Computed values

Compound	Symmetry	System	Functional	Volume of the crystal at 600 K, by ab initio dynamics [Å³ per atom]
Li2CuVS4	P-42m	temperature: 600, phases: crystal	r2SCAN	24.61